Calculated properties

Task: estimate the PBE0-D3(BJ)/SMD//B3LYP-D4 with no outer waters result for the aqueous conversion of [Bi(CH3N5)(OH)(H2O)5]²⁺ (distorted pentagonal bipyramidal, singlet, ligand bound by 1 ring N, protonated at ring N) to [Bi(CH3N5)(OH)(H2O)3]²⁺ (square pyramidal, singlet, ligand bound by 1 ring N, protonated at ring N) (balanced by liquid water; ligand, in any protonation state: 5-aminotetrazolate) (remark: not checked against measurements).
Answer: change in standard Gibbs free energy at 25 °C -8.4 kJ/mol

Task: estimate the harmonic transition-state theory on r2SCAN+rVV10//rev-vdW-DF2 result for I atom transfer from adsorbed AlI$_2$ to the Al-terminated θ-CuAl$_2$(001) surface, leaving AlI* (remark: the same calculation in rev-vdW-DF2 missed its lab check on barriers).
Answer: log₁₀ of the forward rate constant k$_f$ (s⁻¹) at 200 °C 8.6, log₁₀ of the forward rate constant k$_f$ (s⁻¹) at 300 °C 9.3, log₁₀ of the forward rate constant k$_f$ (s⁻¹) at 400 °C 9.8 and log10 k$_b$ (s⁻¹ per site, unit coverages) at 300 °C 10.0

Q: What does ωB97M-V//ωB97X-D3(BJ) give for the gas-phase dissociative ionization e⁻ + HfCl3I → HfCl3⁺ + I + 2 e⁻ (remark: not checked against measurements)?
A: The thermochemical reaction threshold ΔE(0 K) is 11.37 eV.

Task: estimate the r2SCAN+rVV10 result for the reaction Si-O + NH3 → Si-NH2 + H-O of one molecule with one Si-O bond in organosilica glass (SiCOH) with equimolar CH3 and Si (model composition Si₂₂C₂₂O₃₃H₆₆) (in the product formed at one typical bond 1.63 Å long, which had 3 O and 1 C around the attacked silicon and 2 Si around the outgoing oxygen at 133° to the bond) (remark: the glass is a bond-switching model).
Answer: Bader effective charge of the Si being attacked 3.12 e, AIM charge on the departing oxygen atom -1.47 e, Bader charge q of the N from the incoming molecule -1.64 e and AIM charge on the hydrogen atom being transferred 0.64 e

Task: estimate the rev-vdW-DF2 result for the reaction SiClF* → SiF* + Cl* on Si-terminated tetragonal MoSi2(112) (remark: not checked against measurements; the surface itself rearranges).
Answer: surface reaction energy ΔE, each adsorbate in its own cell -0.19 eV

Task: estimate the a mean-field microkinetic model on r2SCAN+rVV10//rev-vdW-DF2 (worse than guessing on published processes) result for thermal ALD of Ru on Ru(0001) from Ru(cymene)(chd), then HI, then H2 (doses: 10 Pa for 2 s then 100 Pa for 10 s then 100 Pa for 10 s, with 5 s purges, chd: 1,3-cyclohexadiene, cymene: p-cymene) (remark: this model missed its lab check; the model has no sink for the precursor's carbon, so any that stays limits growth; no growth of Ru; that may be false, as this functional puts deposition too far uphill).
Answer: net Ru loading per cycle at T = 200 °C 0.0076 atoms/nm²

Task: estimate the ωB97X-D3(BJ) result for gaseous ZnCpEt⁻ (doublet, rearranged, anion of: (cyclopentadienyl)(ethyl)zinc) (remark: the ion is at best metastable).
Answer: net atomic charge of zinc in the Hirshfeld scheme 0.07 e and unpaired spin population on zinc from Hirshfeld analysis 0.69

Task: estimate the HSE06 on r2SCAN geometries result for a Zn atom (bonded to 3 O; to 4 O without the defect; 1.70 Å from the defect) at an O vacancy (charge 0; the missing O was bonded to 1 In and 3 Zn; nearest metals In at 1.5 Å, Zn at 1.7 Å, Zn at 2.4 Å, Zn at 2.4 Å and In at 3.4 Å) in amorphous ternary oxide containing indium and zinc in a mole ratio of 1 to 1 (remark: such values missed their lab check; a learned potential made the glass).
Answer: nuclear quadrupole coupling constant C_Q of ⁶⁷Zn 13.0 MHz

Q: What does r2SCAN+rVV10//rev-vdW-DF2 give for dissociation of adsorbed C$_2$H$_4$ into 2 adsorbed CH$_2$ on the Si-terminated tetragonal WSi$_2$(112) surface (remark: the same calculation in rev-vdW-DF2 missed its lab check)?
A: The energy barrier for the surface reaction from the adsorbed initial state is 1.73 eV and the transition-state energy relative to the gas-phase reactant is 0.11 eV.

Q: What does r2SCAN + dilute-defect thermodynamics give for the Hf$_{Al}$ defect in tetragonal HfAl$_3$ [I4/mmm] (Wyckoff multiplicity 2, site symmetry 4/mmm, D0_22 structure) (remark: not checked against measurements)?
A: The effective defect formation energy E$_f$,eff from the local Arrhenius slope of concentration at 300 °C, stoichiometric compound is 0.96 eV, the Arrhenius formation energy at 300 °C in Al-rich material (0.2 at.% excess Al) is 3.28 eV and the Arrhenius formation energy at 300 °C in Hf-rich material (0.2 at.% excess Hf) is 0.00 eV.

Task: estimate the r2SCAN+rVV10 on rescaled rev-vdW-DF2 geometries result for an adatom of oxygen on the (111)-oriented rhodium surface (oxygen coverage of 1.8 nm⁻², most stable position) (remark: the same calculation in rev-vdW-DF2 missed its lab check on pure metals; the slab may have a lower magnetic state).
Answer: ΔE_O = E(O*) − E(*) − [E(H$_2$O, gas) − E(H$_2$, gas)] 0.14 eV

Q: What does B2GP-PLYP-D3(BJ)//ωB97X-D3(BJ) give for the gas-phase dissociative electron attachment e⁻ + Hf(NEt2)3 → Hf(NEt2)2⁻ + NEt2 (remark: not checked against measurements; spin-contaminated)?
A: The thermochemical reaction threshold ΔE(0 K) is 4.00 eV.

Q: What does r2SCAN give for an O atom (bonded to 2 In and 1 Zn; 3.08 Å from the defect) at an O vacancy holding one H (charge +1; as H on metal; the missing O was bonded to 3 In and 1 Ga; nearest metals Ga at 1.9 Å, In at 2.2 Å, In at 2.4 Å, In at 2.6 Å and Zn at 3.3 Å) in low-density a-InGaZnO$_4$ (ρ = 5.53 g/cm³) (remark: not checked against measurements; a learned potential made the glass; includes a lasting rearrangement of the glass; without the cell's charged background, about 0.2 eV higher per unit of positive charge; with the core hole its sign may differ)?
A: The initial-state O 1s core-level binding energy shift relative to the O average in the defect-free film is -0.27 eV and the O 1s BE shift (initial state only, same atom, defective minus pristine) is 0.00 eV.

Task: estimate the rev-vdW-DF2 result for AlH3(N(CH3)3) adsorbed on Al-terminated Al3Ta(110) precovered with 3.6 N(CH3)2 per nm² (simulation cell of 1.4 nm² in the surface plane) (remark: an adsorbed state may be short-lived).
Answer: intramolecular Al–N bond length of the adsorbed species 2.05 Å, intramolecular C–N bond length of the adsorbed species 1.48 Å and intramolecular Al–H bond length of the adsorbed species 1.61 Å

Q: What does r2SCAN ΔSCF on r2SCAN+rVV10 geometries give for an O atom (in C2HF3O2; bonded to H and C) of reacted CF3COOH (inserted into a surface Si-Si bond) on Si(100)-(2×1), with one H on each dimer atom (coverage 0.85 per nm²) (remark: other products may be lower)?
A: The O 1s XPS peak position on a binding-energy scale zeroed at the adsorbate-free surface's vacuum level and calibrated with one measured line is 538.00 eV.

Task: estimate the PBEsol on r2SCAN+rVV10 geometries result for an M-phase (P21/c) Hf$_{0.5}$Zr$_{0.5}$O$_2$ ($\bar{1}$11) film with 8 layers of metal ions and vacuum on both sides (Hf/Zr in alternate layers, double-sided adsorption, 4 H$_2$O per side, cell area 44 Å²) (remark: the same calculation in r2SCAN+rVV10 missed its lab check).
Answer: surface energy (mean of both faces, relative to the crystal and free H2O at 0 K) -0.5 J/m^2 and adsorption energy per H$_2$O relative to the bare film (negative if favorable) -1.125 eV

Task: estimate the r2SCAN+rVV10 result for P21/c-phase ZrO$_2$ doped with germanium (3.12% of cations) and containing uncompensated oxygen vacancies (3.12% of oxygen sites) (relaxed lattice parameters and positions (zero stress), one Zr$_{31}$GeO$_{62}$ SQS, no configurational averaging).
Answer: mass density 5.757 g/cm^3 and effective phonon frequency of the polar modes 351 cm⁻¹

Q: What does RPBE//r2SCAN+rVV10 give for the etch step (*O)2SnF2 + H2O(g) → (*O)SnF2(OH) + *OH (H2O breaking the Sn-O back bond; once the site has reacted with 1 HF; Sn in place of the reacting Si atom; the site also has a dative bond to *OH) on OH-terminated SiO$_2$(101) (α-cristobalite, single silanols, 4.9 OH nm⁻²) (periodic slab with a lateral area of 1.63 nm²) (remark: not checked against measurements; other bonds change too)?
A: The reaction energy from separated reactants to product at the most favorable site found is -0.13 eV.

Task: estimate the LAK on r2SCAN geometries result for a Ga atom (bonded to 5 O; 3.69 Å from the defect) at interstitial H (charge +1; as a hydroxyl; nearest metals Ga at 2.4 Å, Ga at 2.6 Å, In at 2.6 Å, Ga at 2.8 Å and Ga at 2.9 Å) in amorphous In-Ga-Zn-O (In:Ga:Zn = 1:4:1) (remark: such values missed their lab check; a learned potential made the glass; includes a lasting rearrangement of the glass).
Answer: ⁷¹Ga quadrupole coupling C_Q (eQV_zz/h) -21.0 MHz

Task: estimate the RPBE-D3(0) on r2SCAN+rVV10 geometries result for one F atom on free-standing monolayer h-BN with a four-atom hole (one N and its three neighbours) whose 6 rim atoms are replaced by O (remark: r2SCAN+rVV10 missed the one such barrier measured; partly strain, at r2SCAN+rVV10's lattice constant).
Answer: sheet-crossing barrier E$_b$ referenced to the landing site 1.90 eV, transition-state energy for permeation relative to the free atom 0.00 eV, energy relative to ½ F2 (at the transition state for passing through) 0.97 eV and energy relative to an adatom on the pristine sheet (at the transition state for passing through) 1.79 eV

Task: estimate the r2SCAN ΔSCF on HSE06 geometries result for an N atom (bonded to 1 H at 1.04 Å, 2 Si at 1.78 to 1.89 Å and 1 Ga at 2.19 Å; 3.2 Å from the defect's centre; 1.5 Å into the amorphous Si3N4 from the interface at the metal face (0001) of Al0.25Ga0.75N) at interstitial H (charge +1; 1.5 Å into the amorphous Si3N4 from the interface at the metal face (0001) of Al0.25Ga0.75N) in a stack of Si$_3$N$_4$/Al$_{0.25}$Ga$_{0.75}$N system (polar Al$_{0.25}$Ga$_{0.75}$N orientations) (remark: atoms' shifts narrowly missed their lab check; one small model of the interface).
Answer: XPS binding-energy shift of N 1s from the same atom's defect-free value 0.35 eV

Q: What does scalar-relativistic r2SCAN give for the Br + Tl system (two neutral atoms in free space) (lowest state found, V(r)/(Z_1Z_2e²/4πε_0r)) (remark: not checked against measurements; lacks spin-orbit coupling, which matters here)?
A: The screening function χ at an internuclear separation of 1.1 Å is 0.00420, the screening function χ at an internuclear separation of 1.2 Å is 0.00296, the screening function χ at an internuclear separation of 1.3 Å is 0.00209, the screening function χ at an internuclear separation of 1.4 Å is 0.00147, the screening function χ at an internuclear separation of 1.5 Å is 0.00101 and the screening function χ at an internuclear separation of 1.6 Å is 0.000675.

Q: What does HSE06 ΔSCF on r2SCAN geometries give for the (Mg$_{Si}$ + C$_{N}$) complex in beta-Si$_3$N$_4$ [P6$_3$/m] (charge -1, on the N site with 3 Si at 1.73 Å, atom: Mg with 3 N at 1.93 to 1.94 Å and 1 C at 2.10 Å, part of the defect) (remark: such values missed their lab check, which had only other elements; the frozen core may make Mg's shifts 10 to 20% too large)?
A: The Mg 2p core-level binding energy shift relative to substitutional Mg on the Si site in charge state -2 is 0.45 eV.

Q: What does scalar-relativistic Hartree-Fock give for an isolated pair of neutral Ar and Rb atoms (lowest electronic state found, spin-unrestricted) (remark: unlike r2SCAN's)?
A: The net number of unpaired spins at a separation of 0.9 Å is 3.